Task: estimate the r2SCAN result for a Li substitutional on Sn (Li_Sn) in stannite-type Cu2ZnSnSe4 (1/4 substitution) (remark: doubtful: the moment doesn't fit the electron count, so bands are partly filled on this k-mesh).
Answer: net spin moment of the cell 1.59 μB and largest spin moment on one atom 0.092 μB

Q: What does PET-OMat-S (machine-learned potential) give for Ba2SrCaS4 (Cmmm)?
A: The formation energy is -2.04 eV/atom.

Task: estimate the SevenNet-0 (machine-learned potential) result for a neutral missing As atom (v_As) (site 1 of 2) in Ga6SbAs5 (No. 157) (pure-element reservoirs, 36-atom supercell).
Answer: formation energy 2.32 eV

Q: What does HSE06 give for a Pb substitutional on Ge (Pb_Ge) in Cu2GeTe3 (No. 8) (1/5 substitution) (remark: doubtful: it includes the strain energy of another functional's geometry)?
A: The substitution energy is 0.13 eV.

Task: estimate the PET-MAD-S 1.6 (machine-learned potential) result for Cd substituting for Al (next to 6 Al and 6 V) in V2Al3 (P4/m) (1 in 18).
Answer: substitution energy 1.31 eV

Q: What does HSE06 give for a S substitutional on O (S_O) (site 1 of 3) in KGaCr2O8 (No. 12) (1/24 substitution)?
A: The theoretical widest gap near the Fermi level is 2.742 eV and the theoretical gap between filled and empty levels is 2.742 eV.

Task: estimate the HSE06 result for LaLuO3 (C2/m).
Answer: bulk modulus 129 GPa

Q: What does BEEF-vdW give for the neutral He interstitial (He_i) in LaTiO3 (No. 167) (pure-element reservoirs, 30-atom supercell) (remark: doubtful: it includes the strain energy of another functional's geometry)?
A: The formation energy is 2.41 eV.

Q: What does r2SCAN give for a Nb substitutional on Sb (Nb_Sb) (6-fold site) in Sb4Te3 (No. 166) (1/28 substitution)?
A: The substitution energy is -0.37 eV.

Q: What does AM05 give for a TiAuAl(100) slab (No. 107) (slab thickness = 8.8 Å)?
A: The density of states within about 0.2 eV of the Fermi level is 0.833 states/eV per atom.

Task: estimate the r2SCAN result for Y5PtTe4 (I4/mmm).
Answer: formation energy -1.50 eV/atom

Q: What does HSE06 give for neutral Ta on the vanadium site (Ta_V) in TaVFe4 (No. 216) (24-atom supercell)?
A: The density of states within about 0.4 eV of the Fermi level is 0.382 states/eV per atom, the spin polarisation near the Fermi level is 49.40 %, the net spin moment of the cell is 40.4 μB and the largest spin moment on one atom is 2.796 μB.

Task: estimate the r2SCAN result for a SrRh2(10-10) slab (No. 194) (slab thickness = 14.0 Å).
Answer: mean distance to the nearest neighbour 2.802 Å, distance between the film's outermost nuclei 12.99 Å and shortest distance between two atoms 2.586 Å

Task: estimate the r2SCAN result for a Si substitutional on Al (Si_Al) in MgLa2Al (No. 123) (1/8 substitution).
Answer: density of states within about 0.4 eV of the Fermi level 0.767 states/eV per atom

Task: estimate the LDA result for a Pd8Sn(110) slab (No. 139) (slab thickness = 11.7 Å).
Answer: density of states within about 0.2 eV of the Fermi level 1.148 states/eV per atom

Q: What does HSE06 give for a sheet of CrMnSe4 (P2/m) (2 layers)?
A: The net magnetic moment is 0.87 μB/atom.

Q: What does PBEsol give for Mg2Hg3Zn2SbTe6 (P1) (far pair)?
A: The theoretical gap between filled and empty levels is 0.000 eV.

Task: estimate the HSE06 result for the (11-20) surface of ZnHfN2 (R-3m) (8.3 Å film).
Answer: surface energy 1.37 J/m2

Task: estimate the BEEF-vdW result for Au2Ga5 (No. 15) (remark: doubtful: it includes the strain energy of another functional's geometry).
Answer: formation energy -0.06 eV/atom

Q: What does HISS+SOC give for a LaBiO3(010) slab (No. 14) (slab thickness = 6.3 Å)?
A: The electron affinity is 2.00 eV.

Q: What does HISS give for a freestanding sheet of TaNi2Te3 (No. 11) (1L)?
A: The density of states within about 0.2 eV of the Fermi level is 0.229 states/eV per atom.

Q: What does r²SCAN+SOC give for Ca2Au2MgZn3Ga2 (No. 5)?
A: The volume is 19.7 Å³/atom.

Task: estimate the PET-OMAD-S (machine-learned potential) result for a MgScAu2(11-20) slab (No. 194) (slab thickness = 11.3 Å).
Answer: surface energy 1.20 J/m2

Task: estimate the PBEsol result for a (100) film of VWRu (about 8 Å thick, with Os for the outermost Ru).
Answer: density of states within about 0.2 eV of the Fermi level 1.005 states/eV per atom